| compound | space group | system | theory | remark | result | lab value |
|---|---|---|---|---|---|---|
| GaAl3Ba2Se8 | Pm | - | GGA-PBEsol | - | static relative permittivity 9.2 | - |
| Sn2Ru2LaSc | P4mm | - | MACE-MPA-0 (machine-learned potential) | without LO-TO splitting | highest Γ-point phonon frequency 192 cm-1 | - |
| GaAlNb7TaGe2 | P1 | - | PET-MAD-S 1.6 (machine-learned potential) | - | formation energy per atom -0.39 eV per atom | - |
| Nb3PtN | Pmmm | - | GGA-PBEsol | without LO-TO splitting | highest Γ-point phonon frequency 647 cm-1 | - |
| HfCo2Si2 | I4/mmm | +2% biaxial strain in the (110) plane | WC | - | mean density of states in a window of roughly ±0.2 eV centred on EF 0.507 states/eV per atom | - |
| CoWGe | P63mc | - | HSE | - | lowest optical-branch frequency at the BZ center (negative for an imaginary mode) 81.04 cm-1 | - |
| ZnSr2O3 | Pnma | +2% biaxial strain in the (100) plane, other dimensions held | r²SCAN | without LO-TO splitting | highest Γ-point phonon frequency 520 cm-1 | - |
| Pd2AuCu | P4/mmm | - | PET-OMat-S (machine-learned potential) | - | average volume per atom 15.2 Å^3/atom | - |
| Be2PN3 | Cmc21 | - | r²SCAN | without LO-TO splitting | highest Γ-point phonon frequency 1026 cm-1 | - |
| SnGe2SiO8 | C2/m | - | MS-PBEl | doubtful: it includes the strain energy of another functional's geometry | formation energy per atom -1.78 eV per atom | - |
| 4Hb-TaS2 | - | -0.5% biaxial strain in the (0001) plane | r2SCAN+D3(BJ) | - | a 3.325 Å; c lattice constant 23.80 Å; theoretical density 7.144 g/cm^3; ⟨dNN⟩ 2.460 Å; shortest S–neighbor distance in the first coordination shell 2.456 Å; maximum first-shell bond length around sulfur 2.465 Å | unstrained TaS2 (4Hb, P63/mmc): a = 3.332, c = 23.62 Å; unstrained TaS2 (β, hexagonal): density = 7.05 g/cm³ |
| Ru2Al2Ge | P-3m1 | - | HSE | - | formation energy per atom -0.49 eV per atom | - |
| LiCsI2 | P4/nmm | - | r2SCAN+D4 | - | hole eff. mass (directional harmonic avg.) 0.669 mₑ | - |
| W2RuNi | Pmm2 | +2% uniaxial strain along [001], other dimensions held | PET-OMat-S (machine-learned potential) | without LO-TO splitting | highest Γ-point phonon frequency 216 cm-1 | - |
| In3Zr | I4/mmm | -1.2% biaxial strain in the (001) plane | r²SCAN | - | mean density of states in a window of roughly ±0.2 eV centred on EF 0.306 states/eV per atom; average Fermi velocity 7.289 10⁵ m/s; E_strain 4.057 meV per atom; mean in-plane stress (negative in compression) -2.545 GPa | - |
| K6OTe2 | Fm-3m | - | GGA-PBEsol | - | average volume per atom 32.9 Å^3/atom | - |